With HISS + transition-state theory with r²SCAN prefactors, we obtain for H interstitial defect in amorphous SnO2 (structure 6, 156 atoms per cell) (remark: a learned potential made the glass; the activation energy is too high, to judge by measurements on In-Ga-Zn oxides) an activation energy of the defect's diffusivity (charge +1, 100 to 400 °C) of 1.40 eV and a log10 of the diffusivity's Arrhenius prefactor in cm²/s (charge +1, 100 to 400 °C) of -2.5.
With r²SCAN + transition-state theory, we obtain for H interstitial in an amorphous Sn-Zn mixed oxide (Sn:Zn = 1:1 by moles of metal) (structure 3, 155 atoms per cell) (remark: a learned potential made the glass; the activation energy is too high, to judge by measurements on In-Ga-Zn oxides) an activation energy of the defect's diffusivity (charge +1, 100 to 400 °C) of 0.98 eV and a log10 of the diffusivity's Arrhenius prefactor in cm²/s (charge +1, 100 to 400 °C) of -2.4.
With HSE06 (relaxed in HSE06) + transition-state theory with r²SCAN prefactors, we obtain for V_O in amorphous In-Ga-Zn-O (In:Ga:Zn = 3:2:1 at. ratio) (structure 6, 174 atoms per cell) (remark: a learned potential made the glass; not checked against measurements; corrected for the glass's own relaxation) an activation energy of the defect's diffusivity (charge +2, 100 to 400 °C) of 1.75 eV and a log10 of the diffusivity's Arrhenius prefactor in cm²/s (charge +2, 100 to 400 °C) of 1.2.
Calculations on interstitial H in amorphous In-Si oxide (In:Si = 14:1) (152-atom sample no. 2) with DD-PBE0 + transition-state theory with r²SCAN prefactors (remark: a learned potential made the glass; the activation energy is too high, to judge by measurements on In-Ga-Zn oxides) yield an activation energy of the defect's diffusivity (charge +1, 100 to 400 °C) of 1.09 eV and a log10 of the diffusivity's Arrhenius prefactor in cm²/s (charge +1, 100 to 400 °C) of -2.0.
With DD-PBE0 + transition-state theory with r²SCAN prefactors, we obtain for an O vacancy in amorphous Ga-Zn oxide (Ga:Zn = 5:1) (174-atom sample no. 5) (remark: a learned potential made the glass; not checked against measurements; corrected for the glass's own relaxation) an activation energy of the defect's diffusivity (charge +2, 100 to 400 °C) of 1.34 eV and a log10 of the diffusivity's Arrhenius prefactor in cm²/s (charge +2, 100 to 400 °C) of -2.2.
Calculations on interstitial H in amorphous In-Ga oxide (In:Ga = 2:1) (180-atom sample no. 3) with HSE06 + transition-state theory with r²SCAN prefactors (remark: a learned potential made the glass; the activation energy is too high, to judge by measurements) yield an activation energy of the defect's diffusivity (charge +1, 100 to 400 °C) of 1.27 eV and a log10 of the diffusivity's Arrhenius prefactor in cm²/s (charge +1, 100 to 400 °C) of -1.4.
With DD-PBE0 + transition-state theory with r²SCAN prefactors, we obtain for interstitial H in amorphous In-Sn-Zn oxide (In:Sn:Zn = 4:1:1) (150-atom sample no. 2) (remark: a learned potential made the glass; the activation energy is too high, to judge by measurements on In-Ga-Zn oxides) an activation energy of the defect's diffusivity (charge +1, 100 to 400 °C) of 1.13 eV and a log10 of the diffusivity's Arrhenius prefactor in cm²/s (charge +1, 100 to 400 °C) of -1.4.
Calculations on H_i defect in amorphous In-Ga-Sn oxide, cation ratio In:Ga:Sn = 4:1:1 (structure 3, 155 atoms per cell) with DD-PBE0 + transition-state theory with r²SCAN prefactors (remark: a learned potential made the glass; the activation energy is too high, to judge by measurements on In-Ga-Zn oxides; the highest saddle's energy is only estimated) yield an activation energy of the defect's diffusivity (charge +1, 100 to 400 °C) of 1.29 eV and a log10 of the diffusivity's Arrhenius prefactor in cm²/s (charge +1, 100 to 400 °C) of -1.5.
Calculations on interstitial H in amorphous In-Sn-Zn oxide (In:Sn:Zn = 3:1:2) (mean over samples) with HSE06 (relaxed in HSE06) + transition-state theory with r²SCAN prefactors (remark: a learned potential made the glass; the activation energy is too high, to judge by measurements on In-Ga-Zn oxides) yield an activation energy of the defect's diffusivity (charge +1, 100 to 400 °C) of 1.08 eV.